Calculated properties

Ti in place of one Si atom 4.4 Å below the Si-terminated C54-TiSi2(111) surface (axes a < b < c) was studied in rev-vdW-DF2 (remark: the clean surface is partly reconstructed), where its perpendicular height of titanium measured from the outermost atoms of the clean surface equals -4.37 Å, its off-site relaxation distance of titanium equals 0.09 Å, its d_min(Ti–Si) equals 2.53 Å, its Ti–Ti separation to the closest titanium atom equals 2.63 Å, its q_Bader(Ti) equals 0.87 e and its largest atomic displacement in the host lattice equals 0.14 Å.